{"compound": "CHOH adsorbed on Ir(111) with a precoverage of 2.9 PF3 nm⁻²", "system": "simulation cell of 1.03 nm² in the surface plane", "method": "rev-vdW-DF2", "net Bader charge on the adsorbate [e]": 0.14, "work function change on adsorption [eV]": -0.20, "highest harmonic wavenumber of the adsorbate [cm-1]": 3278}